First-principles data

| Compound | Case | Functional | Remark | Shortest O-Ta bond length between adsorbate and surface [Å] |
|---|---|---|---|---|
| butanal adsorbed on bare θ-TaN(0001), ending in Ta | molecularly adsorbed at 1.12 per nm² | rev-vdW-DF2 | the surface is metastable, as it has a lower form | 2.12 |